{"formula": "orthorhombic BeZnTe2", "sg": "Pna21", "case": "(0 1 0) facet, 4.1 Å film", "xc": "HSE06+BSE", "binding energy E_bind of the lowest momentum-direct exciton [eV]": 1.095, "energy of the first bright exciton [eV]": 2.432}
{"formula": "cubic nickel disilicide (NiSi2)", "sg": "Fm-3m", "case": "Na_Ni defect, 1 in 8", "xc": "r2SCAN", "substitution energy [eV]": 5.06}
{"formula": "hexagonal Ga3P2As", "sg": "P63mc", "case": "Hg_Ga defect (next to 1 As and 3 P), 1 in 24", "xc": "HSE06", "calculated maximum bandgap in the neighbourhood of the Fermi energy [eV]": 1.558, "calculated energy separation between the highest filled and lowest empty states [eV]": 0.000}
{"formula": "monoclinic Mg2AgGaSe3S", "sg": "Cm", "xc": "r2SCAN", "ΔE_f [eV atom⁻¹]": -1.04}
{"formula": "tetragonal HfMn2Pt9", "sg": "P4/mmm", "case": "Ag_Pt defect (site 4 of 4), 11.1% Ag", "xc": "r2SCAN", "unit-cell parameter a [Å]": 3.951, "unit-cell parameter c [Å]": 11.94, "⟨d_NN⟩ (dopant site, 12-fold coordination) [Å]": 2.830, "per-atom volume change ΔV/V_0 [%]": 1.175}
{"formula": "orthorhombic Zr6Ru5Pd", "sg": "Immm", "xc": "PBEsol", "bulk elastic modulus [GPa]": 190}
{"formula": "orthorhombic AlGaBi2O8", "sg": "Immm", "xc": "MACE-MPA-0 (machine-learned potential)", "ΔE_f [eV atom⁻¹]": -1.59}
{"formula": "monoclinic Cu4Hf2Se5S", "sg": "Pm", "xc": "B1WC", "remark": "doubtful: it includes the strain energy of another functional's geometry", "energy of mixing ΔE_mix (reference states: Cu2HfS3 and Cu2HfSe3, both in space group P21/m) [meV atom⁻¹]": -0.366}
{"formula": "YFeSi", "sg": "P4/nmm", "case": "La substituting for Y, 1 in 8", "xc": "OFR2", "remark": "doubtful: it includes the strain energy of another functional's geometry", "substitution energy [eV]": 0.32}
{"formula": "orthorhombic GaAl5P3As3", "sg": "Pmm2", "case": "neutral Vac_Al defect (site 1 of 5), 24-atom cell", "xc": "HSE06", "calculated maximum bandgap in the neighbourhood of the Fermi energy [eV]": 1.266, "calculated energy separation between the highest filled and lowest empty states [eV]": 0.000}
{"formula": "trigonal Sr3Ta2TiO9", "sg": "P-3m1", "case": "neutral Ti_Sr defect (site 2 of 2), 45-atom cell, from the pure elements", "xc": "PET-MAD-S 1.6 (machine-learned potential)", "formation energy E_f [eV]": 3.32}
{"formula": "VGe2", "sg": "P6222", "case": "(11-20) surface, 8.7 Å film", "xc": "LDA", "remark": "doubtful: it includes the strain energy of another functional's geometry", "surface energy γ [J/m^2]": 1.59}
{"formula": "tetragonal beryllium diphosphide (BeP2)", "sg": "P41212", "case": "(0 0 1) facet, 4.2 Å film", "xc": "HSE06", "EA [eV]": 3.77}
{"formula": "trigonal InGaAl4P6", "sg": "P3m1", "case": "neutral Vac_Al defect (site 4 of 4), 48-atom cell, from the pure elements", "xc": "r2SCAN", "formation energy E_f [eV]": 5.11}
{"formula": "orthorhombic Al2GaPAs2", "sg": "Imm2", "case": "(0 1 0) facet, 17.8 Å film", "xc": "LDA", "remark": "doubtful: it includes the strain energy of another functional's geometry", "surface energy γ [J/m^2]": 0.94}
{"formula": "tetragonal SrCuGa6", "sg": "P4/mmm", "xc": "SevenNet-l3i5 (machine-learned potential)", "V/N [Å³/atom]": 19.7}
{"formula": "A15 V3Au", "sg": "Pm-3n", "case": "Mg_Au defect, 1 in 8", "xc": "HISS", "DOS near E_F (about ±0.4 eV) [states/eV per atom]": 0.481}
{"formula": "Sr5Pb3F", "sg": "Fmmm", "case": "neutral Sr vacancy (4-fold site), 36-atom cell", "xc": "PBEsol", "DOS near E_F (about ±0.4 eV) [states/eV per atom]": 0.602}
{"formula": "trigonal NbW3Se6Te2", "sg": "P3m1", "case": "Bi_Te defect (site 1 of 2), 1 in 6", "xc": "r2SCAN+rVV10", "substitution energy [eV]": 1.67}
{"formula": "Sr2SnS3", "sg": "C2/c", "xc": "r2SCAN", "V/N [Å³/atom]": 26.8}
{"formula": "monoclinic Ca2AlF8", "sg": "C2/m", "case": "(1 0 0) facet, 8.8 Å film", "xc": "PBEsol", "calculated energy gap [eV]": 0.00}
{"formula": "monoclinic BaSrGeO4", "sg": "P21/m", "case": "neutral O_i defect, 28-atom cell, from the pure elements", "xc": "PBEsol+D3", "remark": "doubtful: it includes the strain energy of another functional's geometry", "formation energy E_f [eV]": 0.38}
{"formula": "rhombohedral SrMg2Rh", "sg": "R3m", "case": "(11-20) facet, 6.9 Å film", "xc": "HISS", "E_vac − E_F [eV]": 3.10}
{"formula": "monoclinic PbGeI4", "sg": "C2/m", "case": "Al_Pb defect, 25% Al", "xc": "r2SCAN+rVV10", "calculated maximum bandgap in the neighbourhood of the Fermi energy [eV]": 1.389, "calculated energy separation between the highest filled and lowest empty states [eV]": 0.588}